DFT results

| compound | symmetry | method | result |
|---|---|---|---|
| C2 Si1 | P3m1 | PET-OMat-S (machine-learned potential) | second-order elastic constant C44 186.8 GPa; polycrystalline Poisson's ratio ν (Hill average) 0.180; Vickers hardness (empirical model) 30.02 GPa; longitudinal acoustic velocity (polycrystalline average) 12.62 km/s; v_t (polycrystal) 7.878 km/s; θ_D from elastic constants 1242 K |
| Co6SiBi4 | P63/mmc | PBE | heat of formation 0.26 eV atom⁻¹ |